1. Zr4CuGa (I422): PBEsol D(E) averaged from about 0.4 eV below to about 0.4 eV above EF 1.054 states/eV per atom
2. K4NaLiP2 (potassium sodium lithium phosphide) (C2/m): PBEsol formation energy per atom -0.30 eV/atom